r2SCAN+rVV10 predicts that an O atom (bonded to O) of intact adsorbed O2 on pristine tungsten (110) substrate (coverage 0.88 per nm²) (remark: at best metastable, as a reacted form is lower) has a bond length d(O-O) of 1.27 angstrom and a z − z(top heavy atom of the adsorbate-free surface) of 3.3 angstrom.